Computed values

Task: estimate the r²SCAN+U result for monoclinic CoGaNbO6 in Pc (remark: the magnetic order is undecided).
Answer: net magnetization 0.11 μB per atom

Q: What does r²SCAN give for orthorhombic Mn4Ir2AlB2 in Cmmm?
A: The net magnetization is 0.00 μB per atom.

Task: estimate the r²SCAN result for perovskite SrRhO3 in Pnma.
Answer: net magnetization 0.20 μB per atom

Task: estimate the r²SCAN result for tetragonal CaNi2 in I4_1/amd.
Answer: net magnetization 0.21 μB per atom

Q: What does r²SCAN+rVV10 give for triclinic Na7LiCd4SnGe3S16 in P1?
A: The net magnetization is 0.00 μB per atom.

Task: estimate the r²SCAN result for rhombohedral TiNb4S8 in R3m.
Answer: net magnetization 0.00 μB per atom

Q: What does r²SCAN+rVV10 give for YBiCoS5 in P1?
A: The net magnetization is 0.00 μB per atom.

Task: estimate the r²SCAN result for tetragonal BaSrYTaO6 in P4_2/n.
Answer: net magnetization 0.00 μB per atom